Formula  Case  Functional  Remark  Result
Cl⁻ formation from gaseous SiHFClI by electron-induced ion-pair dissociation, leaving SiHFI⁺  -  r2SCAN-D4//ωB97X-D3(BJ)  not checked against measurements  thermochemical threshold energy at 0 K 8.92 eV
clean TiN(100)  reaction [C5H9O2]* + Ru(EtCp)2 → EtCp* + [C5H9O2]Ru(EtCp)* (Ru(EtCp)2 = bis(ethylcyclopentadienyl)ruthenium) at a full inhibitor layer of pivalic acid (bound by tBuCOOH → C5H9O2* + ½ H2; 3.9 per nm²), less one molecule per cell,, 1.78 nm² supercell  r2SCAN+rVV10  not checked against measurements; a lower path may exist; a structure isn't fully relaxed; from a constrained structure, not a true saddle; its electronic state is in doubt  activation barrier (from the adsorbed state) 7.33 eV